{"formula": "Hg3ZnSe2Te2(11-20) surface", "sg": "R3m", "case": "6.6 Å thick layer", "xc": "HSE06", "conduction band minimum below the vacuum level [eV]": 4.02}
{"formula": "BeZn3Te4(100) surface", "sg": "I-42m", "case": "8.9 Å thick layer", "xc": "HSE06", "conduction band minimum below the vacuum level [eV]": 4.30}
{"formula": "La2OSe2", "sg": "Cmc21", "case": "(110) surface, 8.0 Å film", "xc": "optPBE-vdW", "conduction band minimum below the vacuum level [eV]": 3.24}
{"formula": "cubic Mg2Si(311) surface", "case": "11.4 Å thick layer", "xc": "HSE12s", "conduction band minimum below the vacuum level [eV]": 3.46}
{"formula": "ZrSeTe", "case": "ultrathin sheet", "xc": "r²SCAN+D3(BJ)-ATM", "conduction band minimum below the vacuum level [eV]": 4.87}
{"formula": "Zr3TiS8", "case": "sheet", "xc": "BEEF-vdW", "conduction band minimum below the vacuum level [eV]": 5.83}
{"formula": "LiUO3(11-20) surface", "sg": "R3c", "case": "8.1 Å thick layer", "xc": "r2SCAN", "conduction band minimum below the vacuum level [eV]": 3.27}
{"formula": "Hf3PTe3(010) surface", "sg": "P21/m", "case": "3.8 Å thick layer", "xc": "HSE06", "remark": "doubtful", "conduction band minimum below the vacuum level [eV]": 4.14}
{"formula": "HfSn4S9Se", "sg": "Cm", "case": "sheet, 1 layer", "xc": "HSE06+D3(BJ)", "conduction band minimum below the vacuum level [eV]": 5.40}
{"formula": "CaMnCl6", "sg": "C2", "case": "ultrathin sheet, layer count 2", "xc": "r²SCAN+rVV10", "conduction band minimum below the vacuum level [eV]": 6.47}
{"formula": "TlF", "case": "(010) film, about 9 Å thick, with K for the outermost Tl", "xc": "PBEsol", "conduction band minimum below the vacuum level [eV]": 1.25}
{"formula": "Cd3Hg2S2Te3(11-20) surface", "sg": "R3m", "case": "8.8 Å thick layer", "xc": "r²SCAN+D3(BJ)", "conduction band minimum below the vacuum level [eV]": 4.13}
{"formula": "NaAcPo2(11-20) surface", "sg": "R-3m", "case": "12.0 Å thick layer", "xc": "HSE06", "conduction band minimum below the vacuum level [eV]": 2.82}
{"formula": "PtNi2Ag3O6(010) surface", "sg": "C2/m", "case": "4.5 Å thick layer", "xc": "HSE06", "remark": "doubtful", "conduction band minimum below the vacuum level [eV]": 5.20}
{"formula": "YSc4N5(100) surface", "sg": "I4/m", "case": "10.8 Å thick layer", "xc": "HSE06", "conduction band minimum below the vacuum level [eV]": 2.68}
{"formula": "NaLiTe(010) surface", "sg": "Pnma", "case": "9.1 Å thick layer", "xc": "r2SCAN", "conduction band minimum below the vacuum level [eV]": 2.10}